Simulation summary

AgZn2GaS4 in I-42m was studied in r²SCAN, where its band gap pressure coefficient equals 56.9 meV/GPa, its theoretical volume deformation potential of the band gap a_V equals -4.24 eV, its theoretical dE_g^dir/d ln V equals -4.24 eV and its bulk modulus B equals 74.6 GPa.